Calculated properties

Within PET-OMAD-S (machine-learned potential), the (110) face of CsCl-type cesium auride (Pm-3m, cubic) (9.3 Å thin film) is found to have a surface energy of 0.17 J m-2.

The (0001) surface of beta-Ge3N4 (P63/m) (7.7 Å film) was studied in SCAN (remark: doubtful: it includes the strain energy of another functional's geometry), where its surface energy equals 2.29 J m-2.